HSE06 on r2SCAN geometries predicts that an In atom (bonded to 6 O; 3.52 Å from the defect) at an O vacancy (charge 0; the missing O was bonded to 1 In, 1 Ga and 1 Zn; nearest metals Ga at 1.4 Å, Zn at 1.8 Å, In at 2.2 Å, Zn at 3.0 Å and In at 3.5 Å) in low-density amorphous InGaZnO$_4$ (5.24 g/cm³) (remark: such values missed their lab check, which had only other elements; a learned potential made the glass; the sign means little, as η is near 1) has a C_Q(¹¹⁵In) of 196 MHz.